DFT results

compound, symmetry, method, remark, alloy formation enthalpy from the P4/mmm parent compounds LaAuGa6 and LaAuAl6 [meV/atom]
LaAuAlGa5, P4mm, WC, doubtful: it includes the strain energy of another functional's geometry, 23.72